First-principles data

According to r²SCAN, an O atom (neighbours Zn at 1.90 Å (which has 4 O), In at 2.04 Å (4 O), In at 2.15 Å (5 O); 2.36 Å from the defect) at an O vacancy with one H 4.1 Å away (charge 0; as H on metal; the missing O was bonded to 2 In and 1 Zn; the metals nearest to the vacant site are In at 1.8 Å, In at 1.9 Å, Zn at 2.2 Å, Zn at 2.5 Å and In at 3.5 Å) in amorphous InGaZnO4 of low density (5.24 g/cm³) (remark: not checked against measurements; a learned potential made the glass; this form is never the stable one in HSE06) has an isotropic ¹⁷O hyperfine coupling of -41.1 MHz, a principal ¹⁷O hyperfine value (smallest in size) of -25.1 MHz, a principal ¹⁷O hyperfine value (middle in size) of -25.3 MHz and a principal ¹⁷O hyperfine value (largest in size) of -72.8 MHz.

According to LAK on r2SCAN geometries, an O atom (neighbours Ga at 1.95 Å (which has 4 O), Zn at 2.02 Å (5 O), Zn at 2.11 Å (4 O), Zn at 2.24 Å (4 O); 1.94 Å from the defect) at an O vacancy holding one H (charge 0; as H on metal; the missing O was bonded to 1 Ga and 3 Zn; nearest metals Zn at 1.5 Å, Ga at 2.0 Å, Zn at 2.5 Å, Ga at 3.1 Å and Zn at 3.1 Å) in amorphous In-Ga-Zn oxide (In:Ga:Zn = 1:3:6) (remark: not checked against measurements; a learned potential made the glass; this form is never the stable one in HSE06) has an isotropic ¹⁷O hyperfine coupling of -78.0 MHz, a principal ¹⁷O hyperfine value (smallest in size) of -55.0 MHz, a principal ¹⁷O hyperfine value (middle in size) of -56.0 MHz and a principal ¹⁷O hyperfine value (largest in size) of -123 MHz.

According to r²SCAN, an O atom (neighbours Zn at 1.97 Å (which has 4 O), In at 2.09 Å (5 O), In at 2.09 Å (3 O); 3.5 Å from the defect) at an O vacancy with one H 4.2 Å away (charge 0; as H on metal; the missing O was bonded to 1 In and 2 Ga; the metals nearest to the vacant site are In at 1.9 Å, Zn at 2.0 Å, In at 2.4 Å, In at 2.5 Å and Ga at 3.4 Å) in amorphous oxide with a metal composition of In:Ga:Zn = 4:1:1 (remark: not checked against measurements; a learned potential made the glass; the structure isn't a minimum in HSE06; this form is never the stable one in HSE06) has an isotropic ¹⁷O hyperfine coupling of -35.3 MHz, a principal ¹⁷O hyperfine value (smallest in size) of -22.9 MHz, a principal ¹⁷O hyperfine value (middle in size) of -23.3 MHz and a principal ¹⁷O hyperfine value (largest in size) of -59.7 MHz.

According to HSE06 on r2SCAN geometries, an O atom (neighbours Ga at 1.84 Å (which has 3 O), Ga at 1.88 Å (5 O), Ga at 1.98 Å (3 O); 2.39 Å from the defect) at an O vacancy with one H 3.4 Å away (charge 0; as H on metal; the missing O was bonded to 3 Ga; the metals nearest to the vacant site are Ga at 2.2 Å, Ga at 2.4 Å, Ga at 2.6 Å, Ga at 3.1 Å and Ga at 3.3 Å) in amorphous Ga2O3 (remark: not checked against measurements; a learned potential made the glass; this form is never the stable one in HSE06) has an isotropic ¹⁷O hyperfine coupling of -87.0 MHz, a principal ¹⁷O hyperfine value (smallest in size) of -76.0 MHz, a principal ¹⁷O hyperfine value (middle in size) of -77.0 MHz and a principal ¹⁷O hyperfine value (largest in size) of -107 MHz.

At the r²SCAN level, an O atom (neighbours Zn at 1.98 Å (which has 4 O), Zn at 2.03 Å (4 O), In at 2.11 Å (3 O), In at 2.34 Å (5 O); 3.35 Å from the defect) at an O vacancy with one H 2.7 Å away (charge 0; as H on metal; the missing O was bonded to 1 In and 2 Zn; the metals nearest to the vacant site are In at 1.7 Å, Zn at 2.2 Å, Zn at 2.5 Å, Zn at 2.6 Å and Zn at 3.1 Å) in amorphous indium zinc oxide with an atomic In:Zn ratio of 1:5 (remark: not checked against measurements; a learned potential made the glass; this form is never the stable one in HSE06) shows an isotropic ¹⁷O hyperfine coupling of -20.6 MHz, a principal ¹⁷O hyperfine value (smallest in size) of -10.2 MHz, a principal ¹⁷O hyperfine value (middle in size) of -10.6 MHz and a principal ¹⁷O hyperfine value (largest in size) of -41.0 MHz.

According to HSE06 on r2SCAN geometries, an O atom (neighbours Ga at 1.91 Å (which has 4 O), In at 2.05 Å (4 O), In at 2.19 Å (5 O); 3.4 Å from the defect) at an O vacancy with one H 3.4 Å away (charge 0; as H on metal; the missing O was bonded to 3 In and 1 Ga; the metals nearest to the vacant site are In at 1.6 Å, Ga at 2.2 Å, In at 2.3 Å, In at 3.3 Å and Ga at 3.6 Å) in amorphous indium gallium oxide with an atomic In:Ga ratio of 1:1 (remark: not checked against measurements; a learned potential made the glass; this form is never the stable one in HSE06) has an isotropic ¹⁷O hyperfine coupling of -36.6 MHz, a principal ¹⁷O hyperfine value (smallest in size) of -25.1 MHz, a principal ¹⁷O hyperfine value (middle in size) of -25.5 MHz and a principal ¹⁷O hyperfine value (largest in size) of -59.3 MHz.

At the r²SCAN level, an O atom (neighbours Ga at 1.79 Å (which has 3 O), Ga at 2.07 Å (5 O), In at 2.13 Å (4 O); 2.61 Å from the defect) at an O vacancy with one H 3.9 Å away (charge 0; as H on metal; the missing O was bonded to 1 In and 2 Ga; the metals nearest to the vacant site are Ga at 1.8 Å, In at 1.8 Å, Ga at 2.3 Å, In at 3.3 Å and Ga at 3.5 Å) in amorphous indium gallium oxide with an atomic In:Ga ratio of 1:5 (remark: not checked against measurements; a learned potential made the glass; this form is never the stable one in HSE06) shows an isotropic ¹⁷O hyperfine coupling of -19.7 MHz, a principal ¹⁷O hyperfine value (smallest in size) of -6.4 MHz, a principal ¹⁷O hyperfine value (middle in size) of -6.8 MHz and a principal ¹⁷O hyperfine value (largest in size) of -45.9 MHz.

At the LAK on r2SCAN geometries level, an O atom (neighbours Zn at 1.91 Å (which has 4 O), Zn at 1.93 Å (4 O), Zn at 1.96 Å (3 O), Zn at 2.01 Å (4 O); 5.97 Å from the defect) at an O vacancy holding one H (charge 0; as H on metal; the missing O was bonded to 4 Zn; nearest metals Zn at 1.9 Å, Zn at 2.1 Å, Zn at 2.1 Å, Zn at 2.7 Å and Zn at 3.3 Å) in amorphous indium zinc oxide with an atomic In:Zn ratio of 1:3 (remark: not checked against measurements; a learned potential made the glass; the structure isn't a minimum in HSE06; it may ionize in a larger cell; this form is never the stable one in HSE06) shows an isotropic ¹⁷O hyperfine coupling of -32.1 MHz, a principal ¹⁷O hyperfine value (smallest in size) of -25.8 MHz, a principal ¹⁷O hyperfine value (middle in size) of -26.0 MHz and a principal ¹⁷O hyperfine value (largest in size) of -44.5 MHz.

At the LAK on r2SCAN geometries level, an O atom (neighbours Zn at 1.83 Å (which has 3 O), Zn at 1.89 Å (4 O), Zn at 2.00 Å (4 O); 2.74 Å from the defect) at an O vacancy (charge +1; the missing O was bonded to 2 In and 2 Zn; nearest metals Zn at 2.1 Å, In at 2.1 Å, Zn at 2.2 Å, In at 2.3 Å and Ga at 3.7 Å) in amorphous oxide with a metal composition of In:Ga:Zn = 5:1:6 (remark: not checked against measurements; a learned potential made the glass; the structure isn't a minimum in HSE06; it may ionize in a larger cell; this form is never the stable one in HSE06) shows an isotropic ¹⁷O hyperfine coupling of -52.0 MHz, a principal ¹⁷O hyperfine value (smallest in size) of -45.3 MHz, a principal ¹⁷O hyperfine value (middle in size) of -45.5 MHz and a principal ¹⁷O hyperfine value (largest in size) of -65.0 MHz.

At the r²SCAN level, an O atom (neighbours Ga at 1.84 Å (which has 3 O), Ga at 1.88 Å (4 O), Zn at 2.05 Å (4 O); 2.51 Å from the defect) at an O vacancy (charge +1; the missing O was bonded to 1 Ga and 3 Zn; nearest metals Ga at 1.7 Å, Zn at 2.0 Å, Zn at 2.6 Å, Zn at 2.8 Å and Ga at 3.2 Å) in amorphous gallium zinc oxide with an atomic Ga:Zn ratio of 1:5 (remark: not checked against measurements; a learned potential made the glass; this form is never the stable one in HSE06) shows an isotropic ¹⁷O hyperfine coupling of -35.8 MHz, a principal ¹⁷O hyperfine value (smallest in size) of -18.4 MHz, a principal ¹⁷O hyperfine value (middle in size) of -18.8 MHz and a principal ¹⁷O hyperfine value (largest in size) of -70.4 MHz.

At the r²SCAN level, an O atom (neighbours Zn at 1.98 Å (which has 4 O), In at 2.08 Å (4 O), Ga at 2.20 Å (4 O), In at 2.39 Å (6 O); 1.7 Å from the defect) at an O vacancy with one H 4.0 Å away (charge 0; as H on metal; the missing O was bonded to 2 In and 2 Ga; the metals nearest to the vacant site are In at 1.7 Å, Zn at 1.8 Å, Ga at 2.2 Å, Ga at 3.2 Å and Ga at 3.6 Å) in amorphous oxide with a metal composition of In:Ga:Zn = 2:3:1 (remark: not checked against measurements; a learned potential made the glass; it may ionize in a larger cell; this form is never the stable one in HSE06) shows an isotropic ¹⁷O hyperfine coupling of -50.7 MHz, a principal ¹⁷O hyperfine value (smallest in size) of -32.9 MHz, a principal ¹⁷O hyperfine value (middle in size) of -33.1 MHz and a principal ¹⁷O hyperfine value (largest in size) of -86.2 MHz.

At the LAK on r2SCAN geometries level, an O atom (neighbours Zn at 1.91 Å (which has 4 O), Zn at 1.93 Å (3 O), Zn at 2.16 Å (4 O), In at 2.22 Å (6 O); 2.67 Å from the defect) at an O vacancy with one H 2.3 Å away (charge 0; as H on metal; the missing O was bonded to 1 In and 3 Zn; the metals nearest to the vacant site are Zn at 1.7 Å, Zn at 1.8 Å, Zn at 1.8 Å, In at 2.3 Å and Ga at 3.6 Å) in amorphous In-Ga-Zn oxide (In:Ga:Zn = 1:1:4) (remark: not checked against measurements; a learned potential made the glass; it may ionize in a larger cell; this form is never the stable one in HSE06) shows an isotropic ¹⁷O hyperfine coupling of -15.6 MHz, a principal ¹⁷O hyperfine value (smallest in size) of -7.4 MHz, a principal ¹⁷O hyperfine value (middle in size) of -7.7 MHz and a principal ¹⁷O hyperfine value (largest in size) of -31.6 MHz.